Simulation summary

r2SCAN gives C14 Laves phase TbRe₂ a real relative permittivity (n² − k²) at 633 nm of -7.1 and a dielectric loss factor ε″ at 633 nm wavelength of 28. r2SCAN predicts that tetragonal Ba₂LaB₁₈ (No. 123) has a real relative permittivity (n² − k²) at 633 nm of 7.8 and a dielectric loss factor ε″ at 633 nm wavelength of 1.1. r2SCAN gives triclinic Zn₂Ga₂Al₃ (No. 2) a real relative permittivity (n² − k²) at 633 nm of -39 and a dielectric loss factor ε″ at 633 nm wavelength of 31. r2SCAN predicts that hexagonal LaNi₂Si (No. 194) has a real relative permittivity (n² − k²) at 633 nm of -4.0 and a dielectric loss factor ε″ at 633 nm wavelength of 16.